We ran r²SCAN+rVV10 on C16H11BrO in Pc and found that its calculated min. direct gap is 2.38 eV.
We ran r2SCAN meta-GGA on MnFe2 in I41/amd and found that its Im ε_inter at ħω = 0.5 eV is 72, its Im ε_inter at ħω = 0.75 eV is 79, its Im ε_inter at ħω = 1 eV is 60, its Im ε_inter at ħω = 1.25 eV is 58, its Im ε_inter at ħω = 1.5 eV is 39 and its Im ε_inter at ħω = 2 eV is 24.
We ran r2SCAN meta-GGA on CaCs2O4Zn2 in C2/m and found that its energy separation ΔE to the next valence band is 0.00 eV.
When MgPdSrZn in R3m is calculated with r2SCAN meta-GGA (remark: metallic, and in good metals electrons carry most of the heat), the electronic contribution to the thermal conductivity at 300 K (Wiedemann–Franz law) is 45 W/(m·K), the K/G is 2.46, the speed of sound (longitudinal) is 3.74 km s⁻¹, the transverse sound velocity is 1.92 km s⁻¹, the Debye sound velocity v_D is 2.15 km s⁻¹, the T_Debye is 221 K and the minimum lattice thermal conductivity κ_min is 0.50 W/(m·K).
When La2NO in P-3m1 is calculated with r2SCAN meta-GGA, the ħω_p is 3.35 eV, the square root of the mean-square Fermi velocity is 4.13 ×10⁵ m/s, the ρλ is 18.4 ×10⁻¹⁶ Ω m², the plasma frequency along the direction where it is lowest is 2.74 eV, the maximum plasma frequency is 4.33 eV and the ρλ along the most favorable axis is 10.7 ×10⁻¹⁶ Ω m².
We ran r²SCAN+rVV10 on C7H3Cl2NO in P-1 and found that its m_e* at 9° from the (010) plane normal is 1.1 mₑ and its effective electron mass at 5° to the a direction is 4.5 mₑ.
We ran r2SCAN meta-GGA on Ba2O6SrW in Pn-3 and found that its mean Bader basin volume V_Bader of Ba is 24.1 Å³, its mean Bader basin volume V_Bader of Sr is 15.2 Å³, its mean Bader basin volume V_Bader of W is 8.5 Å³ and its mean Bader basin volume V_Bader of O is 14.5 Å³.
We ran r²SCAN+rVV10 on C16H15N3O2S in P-1 and found that its hole mass along an axis tilted 2° from [1−11] is 0.76 mₑ, its hole mass along an axis tilted 14° from [110] is 6.0 mₑ and its hole mass along an axis tilted 14° from [1−1−1] is 17 mₑ.
When In3SeTe2 in I4/mmm is calculated with r²SCAN+rVV10 (remark: metallic, and in good metals electrons carry most of the heat), the K/G is 3.16, the speed of sound (longitudinal) is 3.31 km s⁻¹, the transverse sound velocity is 1.56 km s⁻¹, the Debye sound velocity v_D is 1.76 km s⁻¹, the T_Debye is 172 K and the minimum lattice thermal conductivity κ_min is 0.39 W/(m·K).
We ran r²SCAN+rVV10 on CsOH·3H2O in P21/c and found that its m* of holes at 7° from the normal to (100) is 5.5 mₑ and its hole mass along the b-axis is 7.5 mₑ.
When Br8K3RbTl4 in R-3m is calculated with r²SCAN+rVV10, the modulus of the potassium nuclear quadrupole coupling e²Qq/h is 0.215 MHz and the maximum potassium nuclear quadrupole resonance (NQR) frequency is 0.120 MHz.
When AlCaGa3Ir in Pmma is calculated with r2SCAN meta-GGA, the n(Ir 5d) per atom summed over filled states is 8.2, the centroid of the occupied Ir 5d PDOS (E_F = 0) is -3.31 eV, the n(Ga 4s) per atom summed over filled states is 1.2, the centroid of the occupied Ga 4s PDOS (E_F = 0) is -6.36 eV, the n(Ga 4p) per atom summed over filled states is 2.3 and the centroid of the occupied Ga 4p PDOS (E_F = 0) is -3.13 eV.
We ran r²SCAN+rVV10 on MgIn2S4 (magnesium thioindate) in I-42m and found that its energy separation ΔE to the next valence band is 0.00 eV.
When Ag6Si2Y in P4/mmm is calculated with r2SCAN meta-GGA, the Y 4d PDOS at E_F (states/eV/Y atom) is 0.57, the Ag 4d PDOS at E_F (states/eV/Ag atom) is 0.050 and the Si 3p PDOS at E_F (states/eV/Si atom) is 0.28.
When HfNi2ScSn2 in P3m1 is calculated with r2SCAN meta-GGA, the intensity reflection coefficient at 450 nm is 44 %, the intensity reflection coefficient at 550 nm is 47 %, the intensity reflection coefficient at 633 nm is 52 % and the intensity reflection coefficient at 650 nm is 52 %.
When U3F12·H2O in Cm is calculated with r²SCAN+U, the electron effective mass for density of states calculations is 12 mₑ, the effective density of states for electrons at T = 300 K is 1e+21 per cm³, the spacing of the two lowest conduction bands in the spin channel of the CBM is 0.03 eV, the opposite-spin CB edge relative to the overall CB minimum is 1.04 eV, the valence band DOS mass is 16 mₑ and the N_V (300 K) is 1.6e+21 per cm³.
We ran r2SCAN meta-GGA on Cu3Mo2O9 in P-1 and found that its effective electron mass at 31° to the ab-plane normal is 11 mₑ.
We ran r²SCAN+rVV10 on OSeSnSr in Pnma and found that its modulus of rigidity (G) is 14.4 GPa, its Young modulus is 37.4 GPa, its Poisson coefficient is 0.30, its crystallographic density D_x is 5.21 g/cm3, its K is 21.3 GPa and its elastic anisotropy (universal index) is 3.4.
We ran r2SCAN meta-GGA on Ge2La2Rh in C2/m and found that its n(Ge 4s) per atom summed over filled states is 1.3, its centroid of the occupied Ge 4s PDOS (E_F = 0) is -8.34 eV, its n(Ge 4p) per atom summed over filled states is 2.9 and its centroid of the occupied Ge 4p PDOS (E_F = 0) is -2.27 eV.
We ran r2SCAN meta-GGA on Ni2SiZn in P4/mmm and found that its E_form is -0.39 eV atom⁻¹.
When Cu4Ge2Hf3 in P-62m is calculated with r2SCAN meta-GGA, the N(E_F) including spin-orbit coupling is 0.32 per eV per atom.
We ran r²SCAN+U on Cr3Mn3O16Sn2 in Cm and found that its elastic modulus c44 is 49.2 GPa, its elastic modulus c55 is 52.3 GPa, its elastic modulus c66 is 81.4 GPa, its elastic modulus c15 is -2.9 GPa, its elastic modulus c25 is 2.5 GPa and its elastic modulus c35 is 0.5 GPa.
We ran r²SCAN+rVV10 on C18H14BrNO in P21 and found that its atomic volume is 9.8 Å3/atom.
We ran r²SCAN+rVV10 on AlBi3K6 in P21/m and found that its occupied Bi 6p band centre relative to the VBM is -1.15 eV.
When MgS3Zn2 in Imm2 is calculated with r2SCAN meta-GGA, the K/G is 2.45, the speed of sound (longitudinal) is 5.71 km s⁻¹, the transverse sound velocity is 2.94 km s⁻¹, the Debye sound velocity v_D is 3.29 km s⁻¹, the T_Debye is 357 K and the minimum lattice thermal conductivity κ_min is 0.86 W/(m·K).
When CaCo2B6 in Immm is calculated with r2SCAN meta-GGA, the ħω_p is 1.78 eV, the square root of the mean-square Fermi velocity is 2.42 ×10⁵ m/s, the ρλ is 42.2 ×10⁻¹⁶ Ω m², the plasma frequency along the direction where it is lowest is 1.42 eV, the maximum plasma frequency is 2.09 eV and the ρλ along the most favorable axis is 35.0 ×10⁻¹⁶ Ω m².
We ran r2SCAN meta-GGA on GaGeIr2La in P4/nmm and found that its Ge 4p PDOS at E_F (states/eV/Ge atom) is 0.25.
We ran HSE06 hybrid DFT on MnO6RaSrW in F-43m and found that its largest sphere-integrated Mn moment magnitude is 4.25 μ_B.
When Ni4Pt3Zn in C2 is calculated with r2SCAN meta-GGA, the magnetization is 0.41 T and the Fermi-level spin polarization is -67 %.
We ran GW (G0W0@r²SCAN) on pyrochlore praseodymium zirconate (remark: 4f levels left out) and found that its calculated min. direct gap is 5.81 eV, its QP renormalization factor Z_VBM is 0.77 and its QP renormalization factor Z_CBM is 0.82.
We ran r²SCAN+U shifted to the HSE06 gap on SrCd2MnF8 in I-4 and found that its refractive index n (λ → ∞) is 1.54, its electronic part of the relative permittivity (ε_el) is 2.38, its refractive index at a wavelength of 589 nm is 1.55, its birefringence in the long-wavelength limit is 0.001, its double refraction for 589 nm light is 0.001 and its V-number is 70.
When BaS3Se in Pnma is calculated with r²SCAN+rVV10, the electron effective mass is 0.71 mₑ.